First-principles data

- BaPdCl6 (C2/c, #15): r2SCAN+rVV10 per-atom electron population of the occupied Ba(5p) states 6.0, barycentre of the filled part of the Ba 5p band referenced to the valence band edge Ev -10.69 eV, per-atom electron population of the occupied Pd(4d) states 8.2, barycentre of the filled part of the Pd 4d band referenced to the valence band edge Ev -3.47 eV, per-atom electron population of the occupied Cl(3p) states 5.4, barycentre of the filled part of the Cl 3p band referenced to the valence band edge Ev -1.59 eV
- Cd2Sn2Sb3P (C2, #5): r2SCAN+rVV10 per-atom electron population of the occupied Cd(4d) states 10, barycentre of the filled part of the Cd 4d band referenced to the valence band edge Ev -8.81 eV, per-atom electron population of the occupied Sn(5s) states 1.4, barycentre of the filled part of the Sn 5s band referenced to the valence band edge Ev -8.11 eV, per-atom electron population of the occupied Sn(5p) states 2.3, per-atom electron population of the occupied Sb(5s) states 1.7